Benchmark for cubic CuCr2O4

Lattice constant a. Calculations give 8.371 Å with GGA-PBE, 8.296 Å with r²SCAN, 8.454 Å with PBE+U and 8.243 Å with GGA-PBEsol. In the lab it is 8.35 Å (spinel).